First-principles data

| Crystal | Theory | Result |
|---|---|---|
| Al(111) on Mo2N(001) (anti-anatase structure) | r2SCAN+rVV10 | interfacial separation 1.87 Å |
| Pnma CaTiO3 (010) on a Fm-3m Na2S (111) substrate | r2SCAN+rVV10 | work of separation 0.94 J/m²; shortest interatomic distance across the interface 2.26 Å; interfacial dipole 1.17 eV |